{"compound": "cubic In₂Ir(110) slab", "space_group": "Fm-3m, no. 225", "system": "d_slab = 4.5 Å", "method": "optB88-vdW", "remark": "doubtful: it includes the strain energy of another functional's geometry", "γ_surf [J/m^2]": 1.07}
{"compound": "hexagonal Zn₃PtY₃Si₂(10-10) slab", "space_group": "P-62m, no. 189", "system": "d_slab = 17.6 Å", "method": "MS1", "remark": "doubtful: it includes the strain energy of another functional's geometry", "γ_surf [J/m^2]": 1.38}
{"compound": "trigonal CrTl₂NaCl₆(11-20) slab", "space_group": "P-3m1, no. 164", "system": "d_slab = 13.8 Å", "method": "DFT-PBEsol", "γ_surf [J/m^2]": 0.10}
{"compound": "monoclinic lead titanium oxide(010) slab", "space_group": "C2/m, no. 12", "system": "d_slab = 7.6 Å", "method": "r2SCAN+rVV10", "γ_surf [J/m^2]": 0.74}
{"compound": "orthorhombic W₂TaHfSi₂(110) slab", "space_group": "Fmm2, no. 42", "system": "d_slab = 4.4 Å", "method": "HISS", "remark": "doubtful: it includes the strain energy of another functional's geometry", "γ_surf [J/m^2]": 2.39}
{"compound": "rhombohedral Sc₂SbTe(11-20) slab", "space_group": "R3m, no. 160", "system": "d_slab = 4.0 Å", "method": "MS0", "remark": "doubtful: it includes the strain energy of another functional's geometry", "γ_surf [J/m^2]": 0.73}
{"compound": "tetragonal Co₄Cr(001) slab", "space_group": "I4/m, no. 87", "system": "d_slab = 3.4 Å", "method": "DFT-r2SCAN", "remark": "doubtful: the cells may be in different spin or electronic states, so their differences needn't come from the stated change", "γ_surf [J/m^2]": 2.29}
{"compound": "hexagonal Co₃Ti(0001) slab", "space_group": "P6₃/mmc, no. 194", "system": "d_slab = 10.3 Å", "method": "DFT-PBEsol", "γ_surf [J/m^2]": 2.61}